Within r2SCAN+rVV10, P6 Sn2 Sr5 (#55) is found to have an energy of formation of -1.04 eV per atom.

Am1 O2 Rb1 (#166) was studied in r²SCAN, where its energy of formation equals -2.54 eV per atom.

Rh1 Zn2 (#62) was studied in r²SCAN, where its energy of formation equals -0.42 eV per atom.

Within r²SCAN, Ni5Rh2Zn (Fmmm) is found to have an energy of formation of -0.05 eV per atom.